Calculated properties

Crystal & Space group & System & Theory & Remark & Result \\
\hline
wurtzite GaN & P63mc & Li on Ga's site next to Mg on Ga's site, in its lowest form at each charge & DD-r2SCAN & the pair may not be bound; not checked against measurements & lowest diagonal component of the elastic dipole tensor in its principal axes, for charge state -3 and a Fermi level at the valence band edge (positive if it swells the crystal) 6.0 eV; intermediate principal component of the defect elastic dipole in charge state -3, Fermi energy at the valence-band maximum, positive for a defect that expands the host 6.4 eV; P$_{1}$ in the -3 charge state for E$_{F}$ = E$_{v}$ (elastic dipole principal values ordered P$_{1}$ ≥ P$_{2}$ ≥ P$_{3}$, positive for dilatation of the crystal) 10.9 eV \\
metal-insulator-metal stack (amorphous SiO$_{2}$, TiN(001) electrodes, O excess of 1.7 atoms/nm²) & - & added F atom (bonded to 1 Si at 1.65 Å and 1 Ti at 2.21 Å with an angle of 128°; 2.0 Å into the amorphous SiO2 from the electrode's outer plane) at F on O's site (2.0 Å into the amorphous SiO2 from the electrode's outer plane) in a stack & r2SCAN ΔSCF & atoms' shifts narrowly missed their lab check; one small model of the interface; the oxide's binding energies are probably too high & F 1s BE (vs. E$_{F}$, calibrated to one measured line) 687.23 eV \\
the reaction NiCl2* → NiCl* + Cl* on Ni-terminated δ-Ni2Si(100) (axes b < a < c) precovered with 13.4 Si per nm² & - & 1.05 nm² cell & optB88-vdW//rev-vdW-DF2 & the same calculation in rev-vdW-DF2 missed its lab check on clean surfaces' barriers; the surface itself rearranges; it may split as it lands; the saddle is mainly another motion than the bond's breaking & transition-state energy relative to the adsorbed reactant 0.14 eV \\
ScCp2Cl adsorbed on Al/Sc-terminated Al3Sc(111) precovered with 10.3 Sc per nm² & - & surface cell area 2.03 nm² & r2SCAN+rVV10//rev-vdW-DF2 & the same calculation in rev-vdW-DF2 missed its lab check on clean surfaces; the program warned about an electronic state; an adsorbed state may be short-lived; it may split as it lands & adsorption energy E$_{ads}$ (negative = bound) -3.37 eV \\
wurtzite AlN & #186 & point defect Ni$_{Al}$, charge -2, spin 1/2, about Cs symmetry, nucleus: Ni with 4 N at 2.06 to 2.18 Å, part of the defect and with the most spin & r2SCAN on HSE06 geometries & not checked against measurements & nickel-61 quadrupolar coupling constant C$_{Q}$ 84.6 MHz \\
Al(CH3CH(CH2)CH3)2(CH3) adsorbed on Al-terminated D023-ZrAl3(110) & - & - & rev-vdW-DF2 & some starts fell apart, so it may be short-lived & nearest-neighbour distance from adsorbate Al to surface Al 2.63 Å; smallest bond length between Al of the adsorbate and Zr of the surface 3.06 Å; smallest bond length between C of the adsorbate and Al of the surface 2.16 Å; d$_{max}$(Al-C) within the adsorbate 2.26 Å; longest C-C bond length in the adsorbate 1.54 Å \\
Al(CH3)2 adsorbed on Al-terminated γ-TiAl(110) precovered with 10.2 CH3 per nm² & - & surface cell area 1.37 nm² & rev-vdW-DF2 & the surface itself rearranges; a bond is so stretched that an adsorbate may be little more than its pieces; the layer rearranges into a higher form than its reference, and a lower one may exist; an adsorbed state may be short-lived; the layer has a lower arrangement that the search missed; may include a further rebuilding of the surface & nearest-neighbour distance from adsorbate Al to surface Al 2.52 Å; smallest bond length between Al of the adsorbate and Ti of the surface 2.76 Å; smallest bond length between C of the adsorbate and Al of the surface 2.08 Å; intra-adsorbate C–H bond length 1.10 Å; intra-adsorbate Al–C bond length 2.00 Å \\
clean copper (100) surface & - & ordered monolayer of the alkyne C8H6 (R-C≡CH → RCC* + ½ H2, R = phenyl), molecules packed at 3.94 per nm², 2 to a cell & r2SCAN+rVV10 on rev-vdW-DF2 geometries & this kind of calculation missed its lab check; such changes were mostly too negative & work-function modification Δϕ due to the coating -1.37 eV \\
amorphous Si$_{2}$N$_{2}$O with 1.7 × 10¹⁴ NH$_{2}$/cm², 3.4 × 10¹⁴ OH/cm² and 3.4 × 10¹⁴ NH/cm² & - & etch step (*O)SiF3 + HF(g) → *OH + SiF4(g) (HF breaking the last Si-O back bond, with a neighbouring group of the surface as the proton's relay; once the site has reacted with 2 HF; the site also has a dative bond to *NH2), the Si atom with initial neighbours F 1.64 Å, F 1.64 Å, F 1.67 Å, N 1.74 Å, O 1.77 Å, cleaving its 1.77 Å bond, 1.18 nm² slab cell & r2SCAN+rVV10 & not checked against measurements; one patch of a glass that a learned potential made; one site of one small amorphous model; the reference surface relaxed to a lower form; the surface is metastable, as it has a lower form & adsorption energy ΔE$_{ads}$ of the unreacted species (more negative = more strongly bound) -0.86 eV; reaction energy from separated reactants to separated products at the most favorable site found -0.40 eV \\
vapor-phase conversion of Ga(CH$_{3}$)$_{3}$ and GeH$_{4}$ into GaH(CH$_{3}$)$_{2}$ and GeH$_{3}$CH$_{3}$ by exchange of ligands & - & - & transition-state theory with Eckart tunneling on r2SCAN-D4//ωB97X-D3(BJ) & not checked against measurements & log₁₀[k$_{∞}$(100 °C)/(cm³ molec⁻¹ s⁻¹)] -31.2; log₁₀[k$_{∞}$(200 °C)/(cm³ molec⁻¹ s⁻¹)] -27.5; log₁₀[k$_{∞}$(300 °C)/(cm³ molec⁻¹ s⁻¹)] -25.0; log₁₀[k$_{∞}$(400 °C)/(cm³ molec⁻¹ s⁻¹)] -23.2 \\
Ca-doped polar orthorhombic Hf$_{0.5}$Zr$_{0.5}$O$_{2}$ (Pca2₁) with Ca on 6.25% of cation sites and charge-compensating vacancies on 3.12% of O sites & - & (111)-oriented film at -2% biaxial strain, single Hf$_{15}$Zr$_{15}$Ca$_{2}$O$_{62}$ special quasirandom structure, lowest unconstrained polarization-switching path found for 32 formula units & HSE06 on r2SCAN+rVV10 geometries & - & computed bandgap energy (at the transition state) 5.46 eV \\
polar orthorhombic (Pca21) ZrO$_{2}$ with Ge on 6.25% of the cation sites and Ti on 6.25% of the cation sites & - & mechanically free, single SQS configuration Zr$_{28}$Ge$_{2}$Ti$_{2}$O$_{64}$, uniform polarization flip, spacer layers turn polar and polar layers turn into spacers & r2SCAN+rVV10 & the polar phase is strongly distorted & volume per cation site (TS) 33.73 Å3; computed bandgap energy (at the transition state) 3.55 eV \\